Simulation summary

C-type yttrium sesquioxide, hafnium-for-yttrium substitution next to an oxygen self-interstitial, charge -1, on the Y site with 6 O at 2.25 to 2.33 Å, atom: Y with 7 O at 2.24 to 2.46 Å, 2.3 Å from the defect; r²SCAN ΔSCF (remark: such values missed their lab check, which had only other elements); Y 3d XPS chemical shift vs. the equivalent site in the defect-free crystal: -0.33 eV; Y 3d core-level binding energy shift relative to the average over Y sites in the perfect crystal: -0.36 eV; initial-state Y 3d binding-energy shift with respect to the corresponding site in the pristine crystal: -0.31 eV; screening contribution to the Y 3d binding-energy shift with respect to the corresponding site in the pristine crystal: -0.02 eV